* Re3WS4Se4 in P-6m2: optB88-vdW (remark: doubtful: it includes the strain energy of another functional's geometry) formation energy referenced to the P-6m2 phases of WSSe and ReSSe -11.28 meV per atom